crystal & space group & theory & net spin moment [μB/atom] \\
\hline
tetragonal CeNiGa$_{6}$ & P4/mmm, #123 & r²SCAN & 0.0 \\